Calculated properties

interstitial N at the metastable form of the coincidence interface of IrAl(110) with O-terminated α-quartz SiO2(0001) (one solute per 1.27 nm² of interface, lattice-matched at 10:6 surface cells with a 0° twist, mismatch strain of 1.4% and -0.6% taken up by SiO2) was studied in DFT (r2SCAN) (remark: not checked against measurements; an idealized interface, with no sites tried inside the SiO2; the partner has distorted; the clean interface may be only metastable; the host has moments that may be an artifact), where its ground-state-site segregation energy from an interstitial site in bulk IrAl (negative if energetically favourable) equals -3.74 eV. the gas-phase DEA channel C2F5I + e⁻ → CF2I + CF3⁻ (parent molecule: pentafluoroiodoethane) was studied in r²SCAN-D4//ωB97X-D3(BJ) (remark: not checked against measurements), where its thermochemical onset at 0 K equals 1.99 eV.